Computed values

trigonal Te in P3₁21
functional: PBE+D3
lowest optical phonon at the zone centre (negative if imaginary): 92.69 cm⁻¹

nitratine (NaNO3) in R-3c
functional: DFT (PBEsol)
lowest optical phonon at the zone centre (negative if imaginary): 67.99 cm⁻¹
mean electronic relative permittivity: 2.281
long-wavelength refractive index (mean over directions): 1.510
birefringence (extraordinary less ordinary index): -0.231
experiment: refractive index 1.5 (nitratine, at 589 nm, mean refractive index), size of the birefringence 0.25 (at 589 nm)

CoCu in P4/nmm
functional: DFT (PBEsol)
lowest optical phonon at the zone centre (negative if imaginary): 143.6 cm⁻¹

LaYO₃ in P3m1, uniaxial [112̄0] strain of +3%
functional: DFT (PBEsol)
lowest optical phonon at the zone centre (negative if imaginary): 119.7 cm⁻¹
mean electronic relative permittivity: 4.710
long-wavelength refractive index (mean over directions): 2.170

NiAs-type MnSe, +1% uniaxial deformation along [11̄00], cell otherwise fixed
functional: DFT (PBE)
lowest optical phonon at the zone centre (negative if imaginary): 72.34 cm⁻¹

Ruddlesden-Popper Ba₂SnO₄ in I4/mmm
functional: DFT (PBE)
lowest optical phonon at the zone centre (negative if imaginary): 84.25 cm⁻¹

CoTe2 in P-3m1
functional: rev-vdW-DF2
lowest optical phonon at the zone centre (negative if imaginary): 109.9 cm⁻¹

NaLaTi₂O₆ in Fm3̄m
functional: MACE-MPA-0 (machine-learned potential)
lowest optical phonon at the zone centre (negative if imaginary): -178.3 cm⁻¹

Ga₃PAs₂ in P3m1, biaxially strained by +1.5% in the (0001) plane
functional: DFT (PBE)
lowest optical phonon at the zone centre (negative if imaginary): 56.47 cm⁻¹

Sn3Si7 in R3m
functional: DFT (PBEsol)
lowest optical phonon at the zone centre (negative if imaginary): 41.18 cm⁻¹

MoSeTe, two-dimensional crystal, uniaxial strain of +1.5% in the sheet plane, transverse to the shortest primitive vector, no Poisson relaxation
functional: PET-OMat-S (machine-learned potential)
lowest optical phonon at the zone centre (negative if imaginary): 132.0 cm⁻¹

O3-LiCoO₂, biaxially strained by +3% in the (0001) plane
functional: DFT (r2SCAN)
lowest optical phonon at the zone centre (negative if imaginary): 219.6 cm⁻¹
mean electronic relative permittivity: 6.301
long-wavelength refractive index (mean over directions): 2.510

Pb2HfTiO6 in Pmm2, +1% biaxial strain in the (001) plane, other dimensions held
functional: PET-MAD-S 1.6 (machine-learned potential)
lowest optical phonon at the zone centre (negative if imaginary): -79.99 cm⁻¹

TaAs₂ in I4/mmm
functional: PET-MAD-S 1.6 (machine-learned potential)
lowest optical phonon at the zone centre (negative if imaginary): 143.6 cm⁻¹

cubic perovskite CsCdF₃
functional: DFT (PBE)
lowest optical phonon at the zone centre (negative if imaginary): 74.61 cm⁻¹
mean electronic relative permittivity: 2.592
long-wavelength refractive index (mean over directions): 1.610
birefringence (extraordinary less ordinary index): 0.000

Al₅P₃Sb₂ in R3m
functional: PET-MAD-S 1.6+D3(BJ) (machine-learned potential)
lowest optical phonon at the zone centre (negative if imaginary): 43.00 cm⁻¹

Ta₂Te₅ in I4/mmm
functional: DFT (PBEsol)
lowest optical phonon at the zone centre (negative if imaginary): -27.10 cm⁻¹

YAlSi₂O₇ in C2
functional: DFT (PBEsol)
lowest optical phonon at the zone centre (negative if imaginary): 109.7 cm⁻¹

ZrPtS₄ in P2/m, +3% uniaxial deformation along [001], cell otherwise fixed
functional: PBE+D3(BJ)
lowest optical phonon at the zone centre (negative if imaginary): -120.5 cm⁻¹

ZrHfO₄ in P4̄m2
functional: DFT (PBE)
remark: doubtful
lowest optical phonon at the zone centre (negative if imaginary): 54.31 cm⁻¹

Ge2P2Te, sheet, -1.2% biaxial strain in its plane
functional: DFT (LDA)
lowest optical phonon at the zone centre (negative if imaginary): 13.21 cm⁻¹

rutile SnO₂
functional: SevenNet-l3i5 (machine-learned potential)
lowest optical phonon at the zone centre (negative if imaginary): 111.9 cm⁻¹

CsRbCl2 in P-3m1, +3% biaxial strain in the (0001) plane
functional: DFT (PBEsol)
lowest optical phonon at the zone centre (negative if imaginary): 41.14 cm⁻¹
mean electronic relative permittivity: 2.416

RuSi₂ in Fm3̄m, same cell size and shape as NiSi₂
functional: SevenNet-0 (machine-learned potential)
lowest optical phonon at the zone centre (negative if imaginary): 286.8 cm⁻¹

SiGe in P3m1, -2% uniaxial strain along [0001]
functional: DFT (PBEsol)
lowest optical phonon at the zone centre (negative if imaginary): 59.10 cm⁻¹

NaNbS₂ in P6₃/mmc, biaxially strained by -1.5% in the (101̄0) plane
functional: DFT (PBE)
lowest optical phonon at the zone centre (negative if imaginary): 55.92 cm⁻¹

BaNCSCl in P2₁/m, uniaxial [010] strain of +3%
functional: DFT (PBE)
lowest optical phonon at the zone centre (negative if imaginary): 56.04 cm⁻¹
mean electronic relative permittivity: 3.307
long-wavelength refractive index (mean over directions): 1.818

ScInN₂ in P4/mmm, uniaxial [100] strain of -1%
functional: DFT (PBEsol)
lowest optical phonon at the zone centre (negative if imaginary): 151.6 cm⁻¹

CdZn₃S₂Se₂ in P3m1
functional: SevenNet-l3i5 (machine-learned potential)
lowest optical phonon at the zone centre (negative if imaginary): 34.25 cm⁻¹

HfZr in P-6m2, at 4.5 GPa
functional: MACE-MPA-0 (machine-learned potential)
lowest optical phonon at the zone centre (negative if imaginary): 62.29 cm⁻¹

InAlPAs in R3m, on the lattice of InGaPAs
functional: DFT (PBEsol)
lowest optical phonon at the zone centre (negative if imaginary): 65.85 cm⁻¹

LiAgPtSn in F-43m
functional: DFT (LDA)
lowest optical phonon at the zone centre (negative if imaginary): 139.5 cm⁻¹